DD-PBE0 on HSE06 geometries predicts that a Bi-vacancy complex (V_{Ge}–Bi_{Ge}) in alpha-germanium (at the measured lattice, charge -2, spin 1/2, about Cs symmetry, nucleus: Bi with 4 Ge at 2.73 to 3.20 Å, part of the defect, 3.29 Å from the atom with the most spin) (remark: probably depends on the cell's size; sensitive to the k-mesh; the isotropic part lacks core polarization) has an isotropic ²⁰⁹Bi hyperfine coupling a of -25.9 MHz and an anisotropic ²⁰⁹Bi hyperfine constant b (A∥ = a + 2b) of 0.65 MHz.